{"compound": "amorphous SiO2 with 4.1 OH per nm²", "system": "band of the twist of CH2 bonded to two C (one mode per cell) at the reacting site after the step O-H* + Si(nPr)(OMe)3 → O-Si(nPr)(OMe)2* + MeOH, 1.5 nm² cell", "method": "PBEsol", "remark": "such values missed their lab check in r2SCAN+rVV10; one small patch, and a learned potential made the glass; the product may have lower forms", "band position (harmonic approximation) [cm-1]": 1279}